the gas-phase dissociative ionization e⁻ + SiCpCl2 → SiCpCl⁺ + Cl + 2 e⁻ was studied in ωB97M-V//ωB97X-D3(BJ) (remark: not checked against measurements), where its thermodynamic energy threshold E_thr at 0 K equals 10.51 eV.
Within ωB97M-V//ωB97X-D3(BJ), the gas-phase dissociative electron attachment e⁻ + SiMe(SiH3) → Si(SiH3)⁻ + CH3 (remark: not checked against measurements) is found to have a thermodynamic energy threshold E_thr at 0 K of 1.47 eV.